{"formula": "Al2GaP2As", "sg": "P3m1", "case": "uniaxial [11-20] strain of +1%", "xc": "HSE06@PBE", "calculated lowest direct band-gap energy E_dir [eV]": 2.253}
{"formula": "AuCoSe2", "sg": "R3m", "xc": "revPBE", "mean atomic volume [Å3/atom]": 22.2}
{"formula": "TiNb", "sg": "Pm-3m", "xc": "WC", "remark": "doubtful", "mean Fermi velocity ⟨vF⟩ [10⁵ m/s]": 3.920}
{"formula": "Ir2Co3Ni", "sg": "C2/m", "case": "+2.4% uniaxial strain along [001]", "xc": "PBE", "net magnetic moment μ [μB per atom]": 0.96}
{"formula": "RbAg4In6", "sg": "P-6m2", "case": "under 4 GPa", "xc": "LDA", "calculated electronic band gap [eV]": 0.00}
{"formula": "TiAl3-type VPt3", "xc": "PW91", "remark": "not the ground state", "density of states within about 0.2 eV of the Fermi energy [states/eV per atom]": 0.922, "mean Fermi velocity ⟨vF⟩ [10⁵ m/s]": 3.032, "degree of spin polarisation around EF [%]": 33.90, "largest on-site spin moment [Bohr magnetons]": 0.715, "experiment": "VPt3 (phase not stated): ordered moment 1 μB (for V, 1.7 K, atomically ordered)"}
{"formula": "SnSSe", "sg": "P63mc", "case": "+0.8% biaxial strain in the (0001) plane", "xc": "LDA", "strain energy Es [meV atom⁻¹]": 1.256, "average of the two in-plane principal stresses (tension taken as positive) [GPa]": 1.084}
{"formula": "AlBNP", "sg": "P3m1", "case": "-1% biaxial strain in the (0001) plane", "xc": "PBE", "lowest optical phonon frequency at Γ (imaginary shown as negative) [1/cm]": 185.4}